r²SCAN on r²SCAN+rVV10 geometries gives a surface Ru atom (bonded to 9 Ru, and to N of the adsorbate; 0.1 Å above the adsorbate-free surface's top heavy atom; one of 4 alike) beside the adsorbed product of the step N2H4 → NH2* + NH2* (N2H4 dissociates at its N-N bond) on clean (0001) surface of ruthenium (adsorbed at a surface density of 0.99 × 10¹⁴ per cm²) (remark: the product may have lower forms) a ground-state Bader charge of Ru of 0.14 e and a Bader charge of Ru with the core hole (hole charge included) of -0.15 e.
r²SCAN on r²SCAN+rVV10 geometries predicts that a surface Ru atom (bonded to 6 Al and 4 Ru, and to Ti and I of the adsorbate; 0.1 Å above the adsorbate-free surface's top heavy atom; one of 2 alike) beside reacted TiI4 (split into I3Ti (on Al and Ru) and I (on Al and Ru)) on clean RuAl(110) (adsorbed at a surface density of 1.00 × 10¹⁴ per cm²) (remark: other products may be lower) has a ground-state Bader charge of Ru of -1.70 e and a Bader charge of Ru with the core hole (hole charge included) of -1.55 e.
r²SCAN+rVV10 predicts that one Ru atom adsorbed on 6% biaxially tensile-strained free-standing pristine monolayer 1H-MoS$_{2}$ (at its landing site) has a Bader charge of Ru of 0.47 e, a local magnetic moment on the Ru atom from Hirshfeld partitioning of 1.51 μ_B, a total magnetic moment of 2 μ_B, a closest Ru–S distance of 2.30 Å and a closest Ru–Mo distance of 2.62 Å.